DFT results

Within DFT (r2SCAN), Nb<sub>4</sub>Ni<sub>5</sub>Sn<sub>5</sub> (I-4) is found to have an electrons per atom (filled shells, Sn 5p) of 2.9 and a band centre from the valence band top (filled shells, Sn 5p) of -2.50 eV.
Cu<sub>7</sub>GaSi<sub>2</sub> (I4/mmm) was studied in DFT (r2SCAN), where its permittivity at 633 nm (ε1) equals -17 and its permittivity at 633 nm (ε2) equals 4.8.
HfZn<sub>2</sub> (P-62m) was studied in DFT (r2SCAN), where its field gradient Vzz (Hf) equals -25.6 ×10²¹ V/m², its field gradient's asymmetry (Hf) equals 0.38, its quadrupole coupling size (Hf) equals 2084 MHz and its highest NQR line (Hf) equals 440 MHz.
Within DFT (r2SCAN), Zr2Rh3Cu4 (C2/m) is found to have a field gradient Vzz (Zr) of 2.81 ×10²¹ V/m², a field gradient's asymmetry (Zr) of 0.91, a quadrupole coupling size (Zr) of 12.0 MHz and a highest NQR line (Zr) of 3.21 MHz.